Simulation summary

HSE06+D3(BJ) gives C3H5AuClN in P21/m a calculated E_g of 4.72 eV. HSE06 gives CuGa2PSe2 in I-4m2 a calculated E_g of 1.31 eV. r2SCAN predicts that ScPt2Sn in Cmcm has a mass per unit volume of 12.37 g/cm^3, an average nearest-neighbor distance of 2.744 Å, a unit cell dimension a of 3.452 Å, a lattice parameter b of 12.05 Å, a unit-cell parameter c of 7.148 Å and a mean Sn-site bond distance (CN = 9) of 2.917 Å. HLE17 predicts that TlAuCdS2 in P2/c has an electron effective mass of 0.56 m_e.